Simulation summary

hydroxylated monoclinic HfO2(001), with 7.6 bridging OH per nm², then modified (OH replaced by F: 5.7 per nm²), recoil ejection of Hf from the surface, kick along the outward normal to the Hf atom, which has 4 Hf-O and 2 Hf-F bonds to the surface and lies 1.16 Å below the highest atom, 1.06 nm² cell at 0 K, one trajectory after a recoil of 21.52 eV, the departing fragment being the kicked atoms with any ligands that hung on them, less any that have broken away
functional: r2SCAN molecular dynamics
remark: may be off, as the trajectory didn't conserve energy well
kinetic energy of the departing fragment along the normal (at 11.8 fs): 18.91 eV
kinetic energy of the departing fragment along the normal (at 22.3 fs): 15.99 eV
kinetic energy of the departing fragment along the normal (at 35.8 fs): 12.91 eV
kinetic energy of the departing fragment along the normal (at 49.3 fs): 10.43 eV
kinetic energy of the departing fragment along the normal (at 65.8 fs): 7.53 eV
kinetic energy of the departing fragment along the normal (at 85.3 fs): 4.13 eV

initially clean Al(110) with 13.3 Cl atoms added per nm², recoil ejection of AlCl from the surface, kick along the outward normal to the group fragment of 1 Al and 1 Cl as a whole with ligands that it shared with its neighbours, which has 6 Al-Al and 1 Cl-Al bonds to the surface and whose Al lies 5.69 Å below the highest atom, 0.90 nm² cell at 0 K, one trajectory after a recoil of 6.039 eV, the departing fragment being the kicked atoms with any ligands that hung on them, less any that have broken away
functional: r2SCAN molecular dynamics
remark: may be off, as the trajectory didn't conserve energy well
kinetic energy of the departing fragment along the normal (at 13.57 fs): 5.22 eV
kinetic energy of the departing fragment along the normal (at 27.28 fs): 3.68 eV
kinetic energy of the departing fragment along the normal (at 44.15 fs): 2.07 eV
kinetic energy of the departing fragment along the normal (at 63.77 fs): 1.16 eV
kinetic energy of the departing fragment along the normal (at 97.7 fs): 0.63 eV
kinetic energy of the departing fragment along the normal (at 140.55 fs): 0.21 eV